Simulation summary

We ran HSE06-D3(BJ)//r2SCAN+rVV10 on the reaction O-H* + Ti(NMe2)4 → O-Ti(NMe2)3* + HNMe2 (Ti(NMe2)4 = tetrakis(dimethylamido)titanium) at a full inhibitor layer of (dimethylamino)trimethylsilane (bound by SiMe3(NMe2) + H* → SiC3H9* + C2H7N; 3.4 per nm²), less one molecule per cell, on amorphous TiO2 with 4.1×10¹⁴ OH/cm² (slab cell with a surface area of 1.46 nm²) (remark: not checked against measurements; one patch of a glass that a learned potential made) and found that its ETS − E(separated reactants) is -0.91 eV, its final-state energy with products adsorbed, relative to reactants at infinite separation is -1.62 eV and its ΔEr for non-interacting reactants going to non-interacting products is -1.55 eV.